rev-vdW-DF2 predicts that the reaction IrCp(CO)2* → Ir(CO)2* + (Cp)* on Ir(111) precovered with 5.0 O per nm² (1.61 nm² cell) (remark: this method missed its lab check on clean surfaces' barriers; an adsorbate's ring lies on the surface, and has nearly left its metal; DFT didn't follow the whole path) has an activation energy from the adsorbed reactant of 0.41 eV.
RPBE//rev-vdW-DF2 gives the reaction Ni(iPr-dad)* → Ni(CH3CH(CH3)NCHCHNC(CH3)CH3)* + H* on Ni/Si-terminated NiSi(010) (axes b < a < c) (iPr-dad: 1,4-diisopropyl-1,4-diazabutadiene) (remark: the surface itself rearranges; may include a sideways shift of the top layer, which this method favours) an activation energy from the adsorbed reactant of 1.00 eV.
RPBE//rev-vdW-DF2 gives the decomposition of adsorbed SiHCl3 to adsorbed SiCl3 and adsorbed H on silicon-terminated NbSi2(10-12) with 13.7 preadsorbed silicon atoms per square nanometer (1.53 nm² cell) (remark: the layer has a lower arrangement that the search missed; the surface itself rearranges; the reactant is unbound in this method, so this means little) an activation energy from the adsorbed reactant of 0.72 eV.
RPBE//rev-vdW-DF2 predicts that the H2O* → OH* + H* step on the (0001) facet of Ru precovered with 0.6 p-cymene per nm² (1.59 nm² cell, cymene: p-cymene) has an activation energy from the adsorbed reactant of 0.76 eV and a reverse activation energy relative to the separately adsorbed products of 1.02 eV.
r²SCAN+rVV10//rev-vdW-DF2 gives the reaction MoO2(acac)2* → MoO2(acac)* + acac* on Mo(110) precovered with 11.4 Si per nm² (1.75 nm² cell, acac: acetylacetonate) (remark: the same calculation in rev-vdW-DF2 missed its lab check on clean surfaces' barriers; the barrier may be too high, as the path starts above the reactants' lowest state; DFT didn't follow the whole path) an activation energy from the adsorbed reactant of 0.98 eV and an energy of the activated complex relative to the reactant in the gas phase of -2.92 eV.
r²SCAN+rVV10//rev-vdW-DF2 predicts that the reaction AlH(CH3)2I* → AlH(CH3)I* + CH3* on Al/Cu-terminated θ-CuAl2(101) (remark: the same calculation in rev-vdW-DF2 missed its lab check; a bond is so stretched that an adsorbate may be little more than its pieces; the surface itself rearranges; the barrier may be far too high, as the path may not begin at the reactant's lowest pose) has an activation energy from the adsorbed reactant of 1.00 eV.
optB88-vdW//rev-vdW-DF2 gives the splitting of adsorbed cyclo[CH(SiH)CHCHCHCH] into surface-bound cyclopentadienyl and SiH on the silicon-terminated (210) face of HfSi (lattice constants b < c < a) (remark: the same calculation in rev-vdW-DF2 missed its lab check) an activation energy from the adsorbed reactant of 0.53 eV.
optB88-vdW//rev-vdW-DF2 predicts that splitting of NH2NH* into co-products NH2* and NH* on the (111) face of nickel (remark: the same calculation in rev-vdW-DF2 missed its lab check) has an activation energy from the adsorbed reactant of 0.61 eV.
optB88-vdW//rev-vdW-DF2 predicts that the reaction TiCpCl3* → Ti(cyclo[CCHCHCHCH])Cl3* + H* on Al-terminated γ-TiAl(110) precovered with 17.5 Al per nm² (1.37 nm² cell) (remark: the same calculation in rev-vdW-DF2 missed its lab check on clean surfaces' barriers; an adsorbed state may be short-lived; the barrier may be too low, as DFT didn't follow the whole path; the saddle is mainly another motion than the bond's breaking) has an activation energy from the adsorbed reactant of 1.19 eV.
r²SCAN+rVV10//rev-vdW-DF2 predicts that I loss from adsorbed AlI3 to give AlI2* and I* on the Al/Co termination of CoAl(110) after preadsorption of 3.3 CH2CHCH2/nm² (0.91 nm² cell) (remark: the same calculation in rev-vdW-DF2 missed its lab check on clean surfaces' barriers; the barrier may be too high, as the path starts above the reactants' lowest state; the saddle has no imaginary mode on a rigid slab; the slab's lower magnetic state isn't used) has an activation energy from the adsorbed reactant of 1.27 eV, an energy of the activated complex relative to the reactant in the gas phase of -1.25 eV and a ΔEa,app (covered − clean), with gas-phase reference states of 2.46 eV.
rev-vdW-DF2 predicts that the reaction CoCl2* → CoCl* + Cl* on Co/Si-terminated CoSi(100) precovered with 6.8 CH3 per nm² (1.17 nm² cell) (remark: this method missed its lab check on clean surfaces' barriers; the layer rearranges into a higher form than its reference, and a lower one may exist; the barrier may be too high, as the path starts above the reactants' lowest state) has an activation energy from the adsorbed reactant of 0.76 eV and a reverse activation energy relative to the separately adsorbed products of 0.97 eV.
rev-vdW-DF2 predicts that CH2N(a) → CH2(a) + N(a) on CoSi2(110)-Co/Si (remark: this method missed its lab check) has an activation energy from the adsorbed reactant of 1.30 eV.
rev-vdW-DF2 predicts that the reaction Al(EtCp)(CH3)* → Al(CH3)* + (EtCp)* on Al/Ru-terminated RuAl(110) (remark: this method missed its lab check; an adsorbate's ring lies on the surface, and has nearly left its metal) has an activation energy from the adsorbed reactant of 0.07 eV.
RPBE//rev-vdW-DF2 gives Al(CH3)F2* → Al(CH3)F* + F* over the clean Al-terminated D023-ZrAl3(110) surface an activation energy from the adsorbed reactant of 0.39 eV and an energy of the activated complex relative to the reactant in the gas phase of -0.97 eV.
RPBE//rev-vdW-DF2 gives SiHCH3(a) → SiCH3(a) + H(a) on Ti5Si3(0001)-Si/Ti (remark: the program warned about an electronic state; the barrier may be too low, as DFT didn't follow the whole path) an activation energy from the adsorbed reactant of 0.20 eV.
rev-vdW-DF2 predicts that the reaction Al(acac)* → Al* + acac* on Rh(100) (acac: acetylacetonate) (remark: this method missed its lab check; DFT didn't follow the whole path) has an activation energy from the adsorbed reactant of 1.09 eV.